DFT results

Calculations on ZnTiO3 (zinc metatitanate) (space group Ima2, orthorhombic) with HSE yield a calculated band gap Eg of 3.44 eV. When ZnTiO3 (R-3) is measured, the band gap is 3.1 eV.
Calculations on the (111) surface of Hf3Ag (space group Pm-3m) with r²SCAN yield a surface formation energy of 1.70 J/m2.
Calculations on chalcopyrite copper aluminium ditelluride with PBEsol, with the gap widened to HSE06's yield an ion-clamped dielectric constant (Eg increased to the HSE06 value) of 8.0 and a static dielectric constant ε0 with a scissor correction to the HSE06 gap of 9.5.
With r²SCAN, we obtain for Na3Ge (space group P42/mnm, tetragonal) a calculated band gap Eg of 0.00 eV.
With r2SCANh, we obtain for La2WO6 (space group P31c, trigonal) a calculated Eg^dir of 4.40 eV, a calculated Eg (with SOC) of 4.26 eV, a density ρ of 7.77 g/cc and a ΔE vs. competing phases of 87 meV per atom.
Calculations on MnCrNbO6 (space group P312, trigonal) (gap: HSE06, wavelength: 193, thickness: 500) with an independent-particle absorption spectrum (r2SCAN, shifted to HSE06's gap) yield a calculated absorption onset relative to the band gap of 0.11 eV, an index of refraction n for 193 nm light of 2.28 and a birefringence at a wavelength of 193 nm of 0.113.
With r²SCAN, we obtain for MgNiAl2 (space group Cmcm, orthorhombic) a density ρ of 3.66 g/cc, a ΔE vs. competing phases of 39 meV per atom, a cohesive energy of the solid of 3.76 eV atom⁻¹ and an electronic density of states at the Fermi level N(EF) of 0.33 per eV per atom.
Calculations on ZrCl2 (zirconium(II) chloride) (space group P63/mmc, hexagonal) with r2SCAN+rVV10 yield a net magnetization of 0.00 Bohr magnetons per atom.
Calculations on TiSiAs (space group P4/nmm, tetragonal) with r²SCAN yield a net magnetization of 0.00 Bohr magnetons per atom.
With AMSET without the carriers' screening of phonons (r2SCAN's bands fitted to HSE06's, with spin-orbit coupling), we obtain for ScAsTe3 (space group Pnma) (temperature: 600, bands: hse06, carriers: holes, doping: 19) a hole mobility at 600 K (AMSET) of 12 cm²/(V s), a μh (AMSET, 600 K, second-best axis) of 13 cm²/(V s), a polar optical phonon (POP) fraction of intrinsic hole scattering at 600 K of 94 %, a 1/τ_POP (holes, pure crystal, 600 K) of 159.7 per ps, a hole drift mobility μ computed using AMSET at a carrier density of 10¹⁹ cm⁻³ and 600 K of 11 cm²/(V s) and an electrical conductivity σ computed with AMSET for 10¹⁹ cm⁻³ hole doping at 600 K of 18 S/cm.
Calculations on CuGaSi2As4 (space group I-42m) (temperature: 300) with r²SCAN yield a phonon thermal conductivity κph in the direction where it is highest, from the Boltzmann equation with r2SCAN at 300 K of 34.28 W m-1 K-1, an isotopically pure average lattice thermal conductivity at 300 K (r2SCAN, BTE) of 31.77 W m-1 K-1, a four-phonon contribution to the total scattering rate of heat-carrying phonons at 300 K (BTE, r2SCAN) of 10.5 %, a mean free path above which phonons carry half of the heat at 300 K (Boltzmann transport, r²SCAN) of 274.1 nm, a lattice contribution to the thermal conductivity along a at 300 K (Boltzmann transport, r2SCAN functional) of 34.28 W m-1 K-1 and a lattice thermal conductivity along the b axis at 300 K (BTE, r2SCAN) of 34.28 W m-1 K-1.
With r²SCAN, we obtain for the (110) KCuO surface (space group Cmcm, orthorhombic) a surface formation energy of 0.26 J/m2.
Calculations on the (321) Ti3Cu surface (space group Pm-3n, cubic) with GGA-PBEsol yield an electron work function of 3.69 eV.
Calculations on Gd5Sc3O12 (space group P1) with r²SCAN yield a K0 of 152 GPa.
Calculations on LaCu2O4 (space group C2/m, monoclinic) (temperature: 300) with Boltzmann equation in the hybrid HSE06 (remark: without scattering by spins, k-mesh untested) yield an orientationally averaged κph at T = 300 K from the BTE with HSE06 force constants of 8.44 W m-1 K-1, a κL along the lowest-κ direction at 300 K (HSE06, BTE) of 5.04 W m-1 K-1 and a ratio of κL along the most conductive direction to that along the least conductive at 300 K (Boltzmann transport, HSE06) of 3.02.
With r²SCAN, we obtain for HfTiSnO6 (space group P42nm) (temperature: 300) a r2SCAN BTE lattice thermal conductivity along c at 300 K of 8.67 W m-1 K-1.
With r²SCAN, we obtain for ZnBe3Te4 (space group I-43m, cubic) a net magnetization of 0.00 Bohr magnetons per atom.
With r2SCAN with the coupling to phonons, we obtain for antifluorite diberyllium boride (spin-orbit: if heavy) a r2SCAN electronic specific heat coefficient γ, including any spin-orbit correction of 2.66 mJ/(mol K²).
With r2SCAN+rVV10, we obtain for the (103) BaBe8As2P4 surface (space group Immm, orthorhombic) a surface formation energy of 0.76 J/m2.
Calculations on Ba2PI (space group R-3m, rhombohedral) (temperature: 300, bands: hse06, carriers: holes, doping: 19) with AMSET without the carriers' screening of phonons (r2SCAN's bands fitted to HSE06's, with spin-orbit coupling) yield a hole mobility at 300 K (AMSET) of 1 cm²/(V s), a μh (AMSET, 300 K, second-best axis) of 1 cm²/(V s), a polar optical phonon (POP) fraction of intrinsic hole scattering at 300 K of 96 %, a 1/τ_POP (holes, pure crystal, 300 K) of 329.8 per ps, a hole drift mobility μ computed using AMSET at a carrier density of 10¹⁹ cm⁻³ and 300 K of 1 cm²/(V s) and an electrical conductivity σ computed with AMSET for 10¹⁹ cm⁻³ hole doping at 300 K of 2 S/cm.
With derived from AMSET without the carriers' screening of phonons (r2SCAN's bands fitted to HSE06's, with spin-orbit coupling), and from the phonons' Boltzmann equation (r2SCAN+rVV10), we obtain for NaAlTe3 (space group Pnma, orthorhombic) (temperature: 300) a maximum n-type thermoelectric figure of merit at 600 K (κL scaled from 300 K) of 0.73.
Calculations on MgSnO2F2 (space group Pmma, orthorhombic) (element: Sn) with PBEsol, harmonic yield a 1D u_rms (Sn, 298 K, PBEsol) of 0.06 Å.
With HSE, we obtain for Gd2CF2 (space group P-3m1, trigonal) a calculated Eg^dir of 1.88 eV.
Calculations on Mn3NbO8 (space group P2, monoclinic) with HSE yield a cell volume per atom of 9.9 Å³ per atom.
Calculations on LiGa6Si (space group R-3m, rhombohedral) (temperature: 900, bands: hse06, carriers: electrons, doping: 19) with perturbation theory (r2SCAN) yield an ε_inf specified in the AMSET settings of 20.4.
Calculations on PbY4Ni3O14 (space group R-3m) with r2SCAN+U yield a formation energy per atom of -2.25 eV atom⁻¹.
Calculations on ZnAlNOF6 (space group P3) with r2SCAN+D3 yield an elastic shear modulus of 15 GPa and a Young modulus of 40 GPa.
Calculations on GdZnPO (space group R-3m, rhombohedral) with r²SCAN yield a mean free path above which phonons carry half of the heat at 300 K (Boltzmann transport, r²SCAN) of 64.6 nm and a four-phonon contribution to the total scattering rate of heat-carrying phonons at 300 K (BTE, r2SCAN) of 7.0 %.
Calculations on NiMnCr2O6 (space group R3, rhombohedral) with r2SCAN+U yield a cell volume per atom of 9.6 Å³ per atom.
Calculations on alpha-sodium aluminum dioxide with r²SCAN yield a calculated band gap Eg of 5.90 eV.
With HSE, we obtain for Hf2IrCuSn2 (space group I-42d, tetragonal) a net magnetization of 0.00 Bohr magnetons per atom.
With r²SCAN, we obtain for BaNd3CuTe4 (space group R3m, rhombohedral) a CIELAB a* − b* of -2.0.